DFT results

Crystal & Symmetry & System & Method & Remark & Result \\
\hline
a-In-Zn-O (cation ratio In:Zn = 1:2) & - & O atom (of those within 4 Å) whose 1s level changes most at an O vacancy (charge 0) & LAK with a full core hole on r²SCAN geometries & such values missed their lab check; a learned potential made the glass; some sites may ionize in a larger cell; some sites aren't minima in HSE06; some sites include a lasting rearrangement of the glass & O K-edge XAS onset energy averaged over 26 sites (at a cross section of 0.25 Mb, broadened by 1 eV, aligned to the experimental ZnO peak) 531.40 eV; photon energy at which the O K-edge absorption cross-section rises to 0.25 Mb (lowest of 26 sites, 1 eV broadening, calibrated on the experimental ZnO peak) 530.84 eV; highest O K-edge XAS onset energy among 26 sites (at a cross section of 0.25 Mb, broadened by 1 eV, aligned to the experimental ZnO peak) 532.02 eV; 1σ spread in the O K-edge onset energy across 26 sites 0.34 eV; O K-edge absorption onset averaged over the 8 sites bonded to 2 In and 2 Zn (0.25 Mb threshold, 1 eV broadening, calibrated to the measured ZnO peak) 531.21 eV; O K-edge absorption onset averaged over the 3 sites bonded to 1 In and 2 Zn (0.25 Mb threshold, 1 eV broadening, calibrated to the measured ZnO peak) 531.25 eV \\
reaction Rh(C2H4)(acac)* → Rh(acac)* + C2H4* on Rh(100) & - & acac: acetylacetonate & rev-vdW-DF2 & this method puts whole depositions too far uphill & ΔE_rxn (species adsorbed separately) 0.18 eV \\
Ir(111) with a quarter monolayer of O adsorbed at fcc hollows in a (2×2) pattern & - & Cl atom (bonded to Si) of intact adsorbed SiMe2Cl2, coverage 0.98 × 10¹⁴ cm⁻² & r²SCAN ΔSCF on r²SCAN+rVV10 geometries & not checked against measurements; at best metastable, as a reacted form is lower; the hole is probably overscreened in this small cell & core-level Cl 2p3/2 binding-energy shift (relative to Cl bonded to Si in gaseous SiMe2Cl2, after adding the adsorbate-free surface's work function) -0.36 eV; final-state (screening) part of the Cl 2p3/2 shift (relative to Cl bonded to Si in gaseous SiMe2Cl2, after adding the adsorbate-free surface's work function) -1.30 eV \\
loss of one H atom from adsorbed CH2CNHCH to the Ni(111) surface, leaving CH2CNHC* and H* & - & - & RPBE//rev-vdW-DF2 & not checked against measurements & ΔE_rxn (species adsorbed separately) 0.16 eV \\
C & Fd-3m & Se on C's site, charge +1, 1 unpaired electron & HSE06 & from a small supercell, whose images affect the defect strongly & minimum principal value of the onsite force-constant tensor Φii of the selenium atom 37.9 eV/Å²; on-site IFC of Se (intermediate axis) 47.8 eV/Å²; largest eigenvalue of the on-site force-constant matrix of Se 52.5 eV/Å² \\
ZrHfO4 & Pc & defect pair of a F dopant on an O site and a H interstitial, at an O site coordinated by 1 Hf and 2 Zr (mean distance 2.11 Å), magnetic moment 0 μB in charge state +2 and 1 μB in charge state +1 & HSE06 & one charge is never the lowest (negative U); the pair isn't bound at some charges; the host also self-traps holes; such values missed their lab check & emission FWHM at 0 K for hole capture in charge state +1 0.56 eV \\
Ge4Se3S & P-1 & Sr dopant on a Ge site, ordered alloy, Wyckoff position 2i with 1 S and 2 Se neighbors at an average distance of 2.53 Å & r²SCAN+rVV10 with HSE06 band edges & - & only stable charge state q 0.00 e \\
adlayer of OH on Al-terminated D023-ZrAl3(110) & - & slab cell with a surface area of 1.47 nm² & rev-vdW-DF2 & not checked against measurements; the surface itself rearranges; at best metastable in rev-vdW-DF2; may be far too high, as forms that rebuild the surface were set aside & mean formation energy per adsorbate at 19.0 per nm², against H2O(g) and H2(g) -1.27 eV \\